Simulation summary

At the HSE06 hybrid DFT level, HoO4N in Aem2 (remark: 4f levels left out) shows a calculated Eg (direct) of 4.70 eV and a calculated band gap including spin-orbit coupling of 4.49 eV.